First-principles data

At the HSE06+D3 level, ScHICl [Cmc21] shows a cell volume per atom of 19.3 Å³/atom.

At the PBEsol against the same structure level, PbCl2-type CaF2 (compare: structure) shows a PBEsol energy above the lower-energy polymorph reported for this attempt of 42 meV atom⁻¹.

At the LAK level, BeSiAsP [Pmm2] shows a cell volume per atom of 18.1 Å³/atom.

According to r²SCAN+rVV10, NaZnCrO5H [P2_12_12_1] has a formation energy from the elements of -1.80 eV/atom.

At the r²SCAN level, TaLiNa2S4 [I-42m] shows a theoretical density of 3.49 g/cm3 and a cohesive energy of 4.25 eV/atom.

According to r²SCAN, Ca3BN3 [P4/mmm] has a theoretical band gap of 0.89 eV.

According to HSE06, AlAgI4 [I-4] has a theoretical band gap of 4.11 eV.

At the HSE06 level, Ga2GeO5 [C2/m] shows a theoretical band gap of 3.82 eV.